DFT results

Formula  Symmetry  Case  Functional  Remark  Result
orthorhombic TcSrO3  Imma, orthorhombic  neutral v_Sr, 30-atom simulation cell, with respect to the elemental phases  SCAN  doubtful: it includes the strain energy of another functional's geometry  formation energy E_f 4.59 eV
monoclinic PtCo2 (100) surface  C2/m, monoclinic  thickness t = 7.7 Å  HSEsol  -  theoretical bandgap energy 0.00 eV